Calculations on an isolated slab with 2 metal-atom layers built from bulk ferroelectric Pca21 ZrO2 in the (111) orientation (polar c axis, 4 O replaced by 2 F apiece on each surface per 46 Å² cell, faces labeled by the as-cut polarization) with LDA on r²SCAN+rVV10 geometries (remark: not checked against measurements) yield a ΔE_bulk of the parent phase relative to the m-phase (P21/c) of 40.1 meV per cation.